Within DFT-LDA, the (010) surface of YIrGe (space group Pnma) (8.5 Å film) is found to have a work function of 3.96 eV.
Within hybrid DFT (HSE06), ZrHf2C3 (space group No. 139) is found to have a theoretical band gap of 0.00 eV.
Ni5FeB4 (space group No. 12) was studied in MACE-MPA-0 (machine-learned potential), where its volume equals 8.7 Å³ per atom.
Within mBEEF, Ca2SrTe3 (space group No. 164) is found to have a theoretical widest gap near the Fermi level of 2.360 eV and a theoretical gap between filled and empty levels of 2.360 eV.
Substitutional Pb on the Sb site (Pb_Sb) in NiCa6Sb2 (space group No. 189) (substitution level 1/12) was studied in DFT (r2SCAN), where its density of states within about 0.4 eV of the Fermi level equals 0.571 states/eV per atom.
Within DFT-LDA, InCsBr3(110) (space group No. 2) (slab thickness = 8.4 Å) is found to have a work function of 5.04 eV.
Within DFT-LDA, ordered Si0.25Ge0.75S (space group No. 8) (remark: doubtful: it includes the strain energy of another functional's geometry) is found to have a formation energy of -0.34 eV per atom.
Zn2Cu2PdTi2(10-11) (space group No. 166) (slab thickness = 3.6 Å) was studied in PBEsol+SOC, where its density of states within about 0.2 eV of the Fermi level equals 0.972 states/eV per atom, its largest spin moment on one atom equals 0.470 μB and its largest orbital moment on one atom, in size equals 0.008 μB.
InCa2(010) (space group No. 62) (slab thickness = 10.6 Å) was studied in DFT (PBEsol), where its work function equals 3.14 eV.
Within SG4, Cu2GeSSe2 (space group No. 8) is found to have a density of states within about 0.4 eV of the Fermi level of 0.242 states/eV per atom.
Within BEEF-vdW, a neutral Co interstitial (Co_i) in CoZr6As2 (space group No. 157) (27-atom supercell, referenced to the pure elements) (remark: doubtful: it includes the strain energy of another functional's geometry) is found to have a formation energy of 1.46 eV.
Within DFT-LDA, RhBaGe3(100) (space group No. 107) (slab thickness = 9.0 Å) is found to have a work function of 3.43 eV.
Within HISS, Zr2Se (space group P63/mmc) is found to have a theoretical band gap of 0.00 eV.
Pb5SSe3Te(010) (space group No. 8) (slab thickness = 4.3 Å) was studied in hybrid DFT (HSE06), where its ionization energy equals 5.06 eV.
A neutral Ir antisite on the Ga site (Ir_Ga) (10-fold site) in Ga4Ir2Sc (space group No. 166) (49-site supercell) was studied in hybrid DFT (HSE06), where its density of states within about 0.4 eV of the Fermi level equals 0.323 states/eV per atom.
Within DFT (r2SCAN), L12 Pd3Fe(311) (slab thickness = 5.8 Å) is found to have a surface energy of 1.86 J/m².
Within DFT (PBEsol), substitutional Mn on the Ti site (Mn_Ti) (next to 1 Al, 12 Fe and 3 Ti) in AlFe8Ti3 (space group No. 156) (substitution level 1/9) is found to have a substitution energy of 1.42 eV.
Within DFT-LDA, Ir substituting for Se in β-InSe (space group P63/mmc) (1 in 16) (remark: doubtful) is found to have a net spin moment of the cell of 0.001 μB and a largest spin moment on one atom of 0.000 μB.
Within DFT-LDA, a 2D sheet of GaIn5TeSe5 (space group No. 8) (1L nanosheet) is found to have a hole mass (harmonic mean over directions) of 2.858 m_e.
Within DFT (r2SCAN), a neutral Pd antisite on the Mo site (Pd_Mo) in Pd4Mo (space group No. 87) (30-site supercell) is found to have a mean outward shift of the defect site's first shell of neighbours of 0.032 Å and a largest shift of a host atom of 0.040 Å.
Within DFT (r2SCAN), Ni2HfTe3 (space group No. 12) is found to have a shortest distance between two atoms of 2.516 Å.
Within DFT (r2SCAN), ZnHg3Cd4S8 (space group No. 6) is found to have a theoretical widest gap near the Fermi level of 0.827 eV and a theoretical gap between filled and empty levels of 0.827 eV.
Substitutional Hg on the Ga site (Hg_Ga) (12-fold site) in Ga3Y7N2 (space group No. 10) (substitution level 1/6) was studied in DFT (r2SCAN), where its density of states within about 0.4 eV of the Fermi level equals 0.409 states/eV per atom.
Substitutional Cu on the Ni site (Cu_Ni) in AlNiRuTi (space group No. 216) (substitution level 1/8) was studied in SevenNet-l3i5 (machine-learned potential), where its substitution energy equals 0.74 eV.
Within hybrid DFT (HSE06), BiZr2Sc (space group No. 63) is found to have a theoretical band gap of 0.00 eV.
Within HISS, TiLaP2O8 (space group No. 5) (remark: doubtful) is found to have a theoretical widest gap near the Fermi level of 4.716 eV.
Tl2PdF6(110) (space group No. 225) (slab thickness = 6.0 Å) was studied in DFT (PBEsol), where its surface energy equals 0.11 J/m².
Within hybrid DFT (HSE06), BiAgSr(11-20) (space group No. 186) (slab thickness = 9.8 Å) is found to have an electron affinity of 3.29 eV.
SnCuBa(100) (space group No. 129) (slab thickness = 7.0 Å) was studied in DFT (r2SCAN), where its surface energy equals 0.66 J/m².
A neutral vacant Se site (Va_Se) (next to 2 As) in AlAsSe3 (space group No. 12) (30-atom supercell, referenced to the pure elements) was studied in HSE06+D3(BJ) (remark: doubtful: it includes the strain energy of another functional's geometry), where its formation energy equals 1.97 eV.
Within SevenNet-l3i5 (machine-learned potential), HfK2H2F4 (space group No. 38) is found to have a volume of 14.4 Å³ per atom.
The (110) surface of Ba2MgBi2 (space group Cmc21) (19.2 Å film) was studied in MACE-MPA-0+D3(BJ) (machine-learned potential), where its surface energy equals 0.76 J/m².